Computed values

Task: estimate the GGA-PBEsol result for diffusion of the Sc vacancy along the metastable form of the coincidence interface of Al3Sc(111) with N-terminated wurtzite AlN(000-1) (coincidence-site match of 4:13 surface cells, θ = 13.9°, AlN strain 3.2%, 3.2%) (remark: the same calculation in r2SCAN missed its lab check; an idealized interface; the clean interface may be only metastable).
Answer: E_seg relative to the same defect in bulk Al3Sc (negative = bound) -1.27 eV

Task: estimate the GGA-PBEsol result for diffusion of the Sc self-interstitial along the Σ5 (310)[001] symmetric tilt grain boundary in L12 Al3Sc (remark: not checked against measurements; the defect's lowest form includes an antisite, and might come apart).
Answer: E_seg relative to the same defect in bulk Al3Sc (negative = bound) -3.47 eV

Q: What does r²SCAN give for diffusion of the Al vacancy along the coincidence interface of Al3Sc(111) with Ti(0001) (matched at 1:4 surface cells, rotated by 0°, Ti strained by -1.6% and -1.6%) (remark: this method missed its lab check; an idealized interface)?
A: The E_seg relative to the same defect in bulk Al3Sc (negative = bound) is 0.27 eV.

Task: estimate the GGA-PBEsol result for diffusion of the Al vacancy along the coincidence interface of Al3Sc(111) with Si-terminated 3C-SiC(111) (matched at 4:13 surface cells, rotated by 13.9°, SiC strained by 4.1% and 4.1%) (remark: the same calculation in r2SCAN missed its lab check; an idealized interface).
Answer: E_seg relative to the same defect in bulk Al3Sc (negative = bound) -0.62 eV

Q: What does rev-vdW-DF2 give for diffusion of the Sc vacancy along the coincidence interface of Al3Sc(111) with two sheets of graphene (3:16 coincidence cell, 30° rotation, graphene strained 1.8% and 1.8%) (remark: the same calculation in r2SCAN missed its lab check; an idealized interface)?
A: The E_seg relative to the same defect in bulk Al3Sc (negative = bound) is 0.02 eV.

Q: What does RPBE give for diffusion of the Sc vacancy along the coincidence interface of Al3Sc(111) with Ta-terminated WC-type TaN(0001) (matched at 1:4 surface cells, rotated by 0°, TaN strained by -1.6% and -1.6%) (remark: the same calculation in r2SCAN missed its lab check; an idealized interface)?
A: The E_seg relative to the same defect in bulk Al3Sc (negative = bound) is 0.25 eV.

Q: What does r²SCAN give for diffusion of the Al self-interstitial along the coincidence interface of Al3Sc(111) with Ti-terminated TiN(111) (coincidence-site match of 1:4 surface cells, θ = 0°, TiN strain -3.4%, -3.4%) (remark: this method missed its lab check; an idealized interface)?
A: The E_seg relative to the same defect in bulk Al3Sc (negative = bound) is -0.61 eV.

Q: What does GGA-PBEsol give for diffusion of the interstitial H along the coincidence interface of Al3Sc(111) with O-terminated α-quartz SiO2(0001) (coincidence-site match of 3:4 surface cells, θ = 30°, SiO2 strain 1.7%, 1.7%) (remark: the same calculation in r2SCAN missed its lab check; an idealized interface; a lower structure may exist)?
A: The E_seg relative to the same defect in bulk Al3Sc (negative = bound) is -1.08 eV.